Simulation summary

Formula & Symmetry & Functional & Result \\
\hline
Ag₂Pb₃Se₄ & R3̄m & hybrid DFT (HSE06) & theoretical VBM–CBM gap 0.94 eV \\
CsAgTe & Cmcm & r2SCAN+rVV10 & density ρ 4.99 g/cm^3; cohesive energy of the solid 2.84 eV per atom \\
BaSrZr₂O₃N₂ & P4/nmm & DFT (r2SCAN) & V/N 15.9 Å3/atom \\
Bi25O24Cl27 & Cm & r2SCAN+rVV10 & modulus of rigidity 15 GPa; Young's modulus (Y) 37 GPa \\
BaCuSi₂O₆ & Cmcm & DFT (r2SCAN) & largest local moment 0.70 μB; Js 0.00 T; energy gain of the FM state over the most stable alternative spin configuration -12 meV per magnetic atom \\
BaNiNpN₃ & Cmcm & DFT (r2SCAN) & ΔHf -0.98 eV per atom \\
TiNb₃Ru₄ & Im3̄m & DFT (PBE) & ΔHf -0.31 eV per atom \\
Rb2GeAs2 & Ibam & r2SCAN+rVV10 & magnetic moment per atom 0.00 μB/atom \\